First-principles data

rhombohedral MgPb<sub>2</sub>N<sub>6</sub>C<sub>6</sub>O<sub>6</sub> in R-3, #148, on the lattice of Ba2MgN6C6O6
functional: RS-DDH
calculated smallest direct gap: 5.744 eV

HfSiO4 in I41/amd, +3% biaxial strain in the (001) plane
functional: r2SCAN+D3(BJ)
calculated smallest direct gap: 5.938 eV

orthorhombic Cd<sub>2</sub>Hg<sub>2</sub>SeTe<sub>3</sub> in Fmm2, #42
functional: evGW0@r2SCAN
calculated smallest direct gap: 0.479 eV

ordered In0.5Ga0.25Al0.25P in P-4m2
functional: r²SCAN
calculated smallest direct gap: 1.753 eV